Within DFT (r2SCAN), SrFeSn3 [I4mm, tetragonal] is found to have a free-carrier plasma energy without interband screening of 3.83 eV, a smallest eigenvalue of the unscreened plasma frequency tensor of 3.31 eV, a position of the lowest plasmon resonance of 12.88 eV, a solar absorptance of an opaque sample of 41 %, a daylight transmission at 10 nm thickness of 20 % and a hyperbolic bandwidth of 0.00 eV.
Within r2SCAN+rVV10, Ba2Pt3AuSb4 [P-4m2, tetragonal] is found to have a free-carrier plasma energy without interband screening of 4.08 eV, a smallest eigenvalue of the unscreened plasma frequency tensor of 2.58 eV, a position of the lowest plasmon resonance of 12.37 eV, a localised surface plasmon Q factor (−ε1/ε2) for 633 nm light of 0.13, a solar absorptance of an opaque sample of 44 % and a daylight transmission at 10 nm thickness of 36 %.
Within DFT (r2SCAN), Ta4CN [C2/m] is found to have a free-carrier plasma energy without interband screening of 5.58 eV, a smallest eigenvalue of the unscreened plasma frequency tensor of 5.26 eV, a position of the lowest plasmon resonance of 22.44 eV, a solar absorptance of an opaque sample of 43 %, a daylight transmission at 10 nm thickness of 24 % and a hyperbolic bandwidth of 0.00 eV.
Within DFT (r2SCAN), Au9Zn4 [I4/m, tetragonal] is found to have a free-carrier plasma energy without interband screening of 7.69 eV, a smallest eigenvalue of the unscreened plasma frequency tensor of 7.46 eV, a localised surface plasmon Q factor (−ε1/ε2) for 633 nm light of 1.8, a solar absorptance of an opaque sample of 20 %, a daylight transmission at 10 nm thickness of 37 % and a hyperbolic bandwidth of 0.00 eV.
Ba3AuP [P21/m] was studied in r2SCAN+rVV10, where its free-carrier plasma energy without interband screening equals 1.55 eV, its smallest eigenvalue of the unscreened plasma frequency tensor equals 1.36 eV, its position of the lowest plasmon resonance equals 8.42 eV, its solar absorptance of an opaque sample equals 67 %, its daylight transmission at 10 nm thickness equals 51 % and its hyperbolic bandwidth equals 0.00 eV.
Within DFT (r2SCAN), WPd12Al3 [P4/mmm, tetragonal] is found to have a free-carrier plasma energy without interband screening of 2.90 eV, a smallest eigenvalue of the unscreened plasma frequency tensor of 1.84 eV, a localised surface plasmon Q factor (−ε1/ε2) for 633 nm light of 0.20, a solar absorptance of an opaque sample of 37 %, a daylight transmission at 10 nm thickness of 16 % and a hyperbolic bandwidth of 0.00 eV.
CaRhB [P4/nmm, tetragonal] was studied in r2SCAN+rVV10, where its free-carrier plasma energy without interband screening equals 1.87 eV, its smallest eigenvalue of the unscreened plasma frequency tensor equals 1.57 eV, its position of the lowest plasmon resonance equals 9.59 eV, its localised surface plasmon Q factor (−ε1/ε2) for 633 nm light equals 0.18, its solar absorptance of an opaque sample equals 48 % and its daylight transmission at 10 nm thickness equals 45 %.
Ca2YRh4Sb3 [P-4m2, tetragonal] was studied in DFT (r2SCAN), where its free-carrier plasma energy without interband screening equals 2.59 eV, its smallest eigenvalue of the unscreened plasma frequency tensor equals 2.46 eV, its position of the lowest plasmon resonance equals 14.28 eV, its solar absorptance of an opaque sample equals 50 %, its daylight transmission at 10 nm thickness equals 34 % and its hyperbolic bandwidth equals 0.00 eV.
Pd8As2Se [C2/m, monoclinic] was studied in DFT (r2SCAN), where its free-carrier plasma energy without interband screening equals 3.79 eV, its smallest eigenvalue of the unscreened plasma frequency tensor equals 3.08 eV, its localised surface plasmon Q factor (−ε1/ε2) for 633 nm light equals 0.19, its solar absorptance of an opaque sample equals 41 %, its daylight transmission at 10 nm thickness equals 29 % and its hyperbolic bandwidth equals 0.00 eV.
Zr4Ni3Pt [Pmm2, orthorhombic] was studied in DFT (r2SCAN), where its free-carrier plasma energy without interband screening equals 3.50 eV, its smallest eigenvalue of the unscreened plasma frequency tensor equals 3.12 eV, its position of the lowest plasmon resonance equals 14.74 eV, its solar absorptance of an opaque sample equals 41 %, its daylight transmission at 10 nm thickness equals 23 % and its hyperbolic bandwidth equals 0.00 eV.
Within DFT (r2SCAN), Zn4Ga [R-3m, rhombohedral] is found to have a free-carrier plasma energy without interband screening of 10.68 eV, a smallest eigenvalue of the unscreened plasma frequency tensor of 8.90 eV, a position of the lowest plasmon resonance of 12.56 eV, a localised surface plasmon Q factor (−ε1/ε2) for 633 nm light of 2.0, a solar absorptance of an opaque sample of 12 % and a daylight transmission at 10 nm thickness of 15 %.
Within DFT (r2SCAN), SrMg3 [R-3m, rhombohedral] is found to have a free-carrier plasma energy without interband screening of 4.38 eV, a smallest eigenvalue of the unscreened plasma frequency tensor of 4.27 eV, a position of the lowest plasmon resonance of 9.79 eV, a localised surface plasmon Q factor (−ε1/ε2) for 633 nm light of 1.1, a solar absorptance of an opaque sample of 24 % and a daylight transmission at 10 nm thickness of 36 %.
Ca2Pd4Ga3Al [P-4m2, tetragonal] was studied in DFT (r2SCAN), where its free-carrier plasma energy without interband screening equals 4.73 eV, its smallest eigenvalue of the unscreened plasma frequency tensor equals 4.24 eV, its position of the lowest plasmon resonance equals 11.22 eV, its localised surface plasmon Q factor (−ε1/ε2) for 633 nm light equals 1.4, its solar absorptance of an opaque sample equals 27 % and its daylight transmission at 10 nm thickness equals 39 %.
Within DFT (r2SCAN), La2Rh2Zn [P4/mbm, tetragonal] is found to have a free-carrier plasma energy without interband screening of 2.90 eV, a smallest eigenvalue of the unscreened plasma frequency tensor of 2.49 eV, a position of the lowest plasmon resonance of 11.56 eV, a solar absorptance of an opaque sample of 41 %, a daylight transmission at 10 nm thickness of 19 % and a hyperbolic bandwidth of 0.00 eV.
V2CoNi [P4/mmm, tetragonal] was studied in DFT (r2SCAN), where its free-carrier plasma energy without interband screening equals 5.40 eV, its smallest eigenvalue of the unscreened plasma frequency tensor equals 4.67 eV, its position of the lowest plasmon resonance equals 14.57 eV, its localised surface plasmon Q factor (−ε1/ε2) for 633 nm light equals 0.01, its solar absorptance of an opaque sample equals 35 % and its daylight transmission at 10 nm thickness equals 13 %.
Within DFT (r2SCAN), beta-Ti3Au [Pm-3n] is found to have a free-carrier plasma energy without interband screening of 2.65 eV, a position of the lowest plasmon resonance of 13.81 eV, a localised surface plasmon Q factor (−ε1/ε2) for 633 nm light of 0.72, a solar absorptance of an opaque sample of 36 %, a daylight transmission at 10 nm thickness of 25 % and an average imaginary part of the interband relative permittivity (800–2500 nm) of 54.
Within DFT (r2SCAN), Ta2Mn3Si [P63/mmc, hexagonal] is found to have a free-carrier plasma energy without interband screening of 2.52 eV, a smallest eigenvalue of the unscreened plasma frequency tensor of 2.36 eV, a position of the lowest plasmon resonance of 21.44 eV, a solar absorptance of an opaque sample of 39 %, a daylight transmission at 10 nm thickness of 17 % and a hyperbolic bandwidth of 0.00 eV.
Within DFT (r2SCAN), Mg2AlSi [P21/m, monoclinic] is found to have a free-carrier plasma energy without interband screening of 4.69 eV, a smallest eigenvalue of the unscreened plasma frequency tensor of 3.50 eV, a position of the lowest plasmon resonance of 14.20 eV, a solar absorptance of an opaque sample of 37 %, a daylight transmission at 10 nm thickness of 10 % and a hyperbolic bandwidth of 0.00 eV.
Within DFT (r2SCAN), Sc4PdSnO [Cmcm, orthorhombic] is found to have a free-carrier plasma energy without interband screening of 1.26 eV, a smallest eigenvalue of the unscreened plasma frequency tensor of 0.87 eV, a position of the lowest plasmon resonance of 9.12 eV, a solar absorptance of an opaque sample of 50 %, a daylight transmission at 10 nm thickness of 28 % and a hyperbolic bandwidth of 0.00 eV.
Mg2In8Bi [P4/mmm, tetragonal] was studied in DFT (r2SCAN), where its free-carrier plasma energy without interband screening equals 6.72 eV, its smallest eigenvalue of the unscreened plasma frequency tensor equals 6.63 eV, its position of the lowest plasmon resonance equals 11.22 eV, its localised surface plasmon Q factor (−ε1/ε2) for 633 nm light equals 1.7, its solar absorptance of an opaque sample equals 14 % and its daylight transmission at 10 nm thickness equals 14 %.
CaAg3Ga2 [Cmmm, orthorhombic] was studied in DFT (r2SCAN), where its free-carrier plasma energy without interband screening equals 6.07 eV, its smallest eigenvalue of the unscreened plasma frequency tensor equals 5.13 eV, its position of the lowest plasmon resonance equals 10.66 eV, its localised surface plasmon Q factor (−ε1/ε2) for 633 nm light equals 0.67, its solar absorptance of an opaque sample equals 30 % and its daylight transmission at 10 nm thickness equals 32 %.
Mg4Cu3Ag [P4/mmm, tetragonal] was studied in DFT (r2SCAN), where its free-carrier plasma energy without interband screening equals 8.43 eV, its smallest eigenvalue of the unscreened plasma frequency tensor equals 8.35 eV, its position of the lowest plasmon resonance equals 11.24 eV, its localised surface plasmon Q factor (−ε1/ε2) for 633 nm light equals 0.78, its solar absorptance of an opaque sample equals 18 % and its daylight transmission at 10 nm thickness equals 21 %.
Within DFT (r2SCAN), ZrTiPt6 [P63/mmc, hexagonal] is found to have a free-carrier plasma energy without interband screening of 1.78 eV, a smallest eigenvalue of the unscreened plasma frequency tensor of 1.39 eV, a position of the lowest plasmon resonance of 12.43 eV, a solar absorptance of an opaque sample of 42 %, a daylight transmission at 10 nm thickness of 10 % and a hyperbolic bandwidth of 0.00 eV.
NpPtPH [P3m1, trigonal] was studied in DFT (r2SCAN), where its free-carrier plasma energy without interband screening equals 4.12 eV, its smallest eigenvalue of the unscreened plasma frequency tensor equals 2.92 eV, its position of the lowest plasmon resonance equals 16.63 eV, its solar absorptance of an opaque sample equals 53 %, its daylight transmission at 10 nm thickness equals 40 % and its hyperbolic bandwidth equals 0.00 eV.
LaScSe2 [R-3m, rhombohedral] was studied in DFT (r2SCAN), where its free-carrier plasma energy without interband screening equals 4.94 eV, its smallest eigenvalue of the unscreened plasma frequency tensor equals 4.75 eV, its position of the lowest plasmon resonance equals 11.61 eV, its localised surface plasmon Q factor (−ε1/ε2) for 633 nm light equals 0.75, its solar absorptance of an opaque sample equals 42 % and its daylight transmission at 10 nm thickness equals 75 %.
ZnAlSn2As4 [I-42m, tetragonal] was studied in r2SCAN+rVV10, where its free-carrier plasma energy without interband screening equals 3.52 eV, its smallest eigenvalue of the unscreened plasma frequency tensor equals 3.21 eV, its position of the lowest plasmon resonance equals 1.22 eV, its width of the transparency window above the plasmon equals 0.00 eV, its solar absorptance of an opaque sample equals 65 % and its daylight transmission at 10 nm thickness equals 52 %.
TbFe2Si2 [I4/mmm, tetragonal] was studied in DFT (r2SCAN), where its free-carrier plasma energy without interband screening equals 3.95 eV, its smallest eigenvalue of the unscreened plasma frequency tensor equals 3.51 eV, its position of the lowest plasmon resonance equals 16.92 eV, its solar absorptance of an opaque sample equals 48 %, its daylight transmission at 10 nm thickness equals 32 % and its hyperbolic bandwidth equals 0.00 eV.
LaNiZnN [P4/nmm, tetragonal] was studied in DFT (r2SCAN), where its free-carrier plasma energy without interband screening equals 3.53 eV, its smallest eigenvalue of the unscreened plasma frequency tensor equals 2.14 eV, its position of the lowest plasmon resonance equals 12.64 eV, its localised surface plasmon Q factor (−ε1/ε2) for 633 nm light equals 0.07, its solar absorptance of an opaque sample equals 51 % and its daylight transmission at 10 nm thickness equals 31 %.
Within DFT (r2SCAN), MgPd3Al6 [P21/m] is found to have a free-carrier plasma energy without interband screening of 4.36 eV, a smallest eigenvalue of the unscreened plasma frequency tensor of 2.95 eV, a position of the lowest plasmon resonance of 16.12 eV, a localised surface plasmon Q factor (−ε1/ε2) for 633 nm light of 0.08, a solar absorptance of an opaque sample of 38 % and a daylight transmission at 10 nm thickness of 21 %.
Within r2SCAN+rVV10, La5CoSb2 [Pbam, orthorhombic] is found to have a free-carrier plasma energy without interband screening of 1.83 eV, a smallest eigenvalue of the unscreened plasma frequency tensor of 1.25 eV, a position of the lowest plasmon resonance of 11.36 eV, a solar absorptance of an opaque sample of 51 %, a daylight transmission at 10 nm thickness of 31 % and a hyperbolic bandwidth of 0.00 eV.
Within DFT (r2SCAN), YScAu2Si2 [P3m1, trigonal] is found to have a free-carrier plasma energy without interband screening of 1.59 eV, a smallest eigenvalue of the unscreened plasma frequency tensor of 1.08 eV, a position of the lowest plasmon resonance of 15.22 eV, a solar absorptance of an opaque sample of 47 %, a daylight transmission at 10 nm thickness of 19 % and a hyperbolic bandwidth of 0.00 eV.
Within DFT (r2SCAN), Zr6ZnO [P-1, triclinic] is found to have a free-carrier plasma energy without interband screening of 2.43 eV, a smallest eigenvalue of the unscreened plasma frequency tensor of 2.11 eV, a position of the lowest plasmon resonance of 15.77 eV, a solar absorptance of an opaque sample of 42 %, a daylight transmission at 10 nm thickness of 20 % and a hyperbolic bandwidth of 0.00 eV.